Calculated properties

Calculations on cleavage fracture on (111) planes in ZrC [Fm-3m, no. 225] (cleaved between atomic layers 1.36 Å apart, one surface Zr-terminated and the other C-terminated) with DFT (r2SCAN) (remark: not checked against measurements; r2SCAN probably overstates the clean faces' magnetism) yield a maximum traction under rigid separation of 66.9 GPa.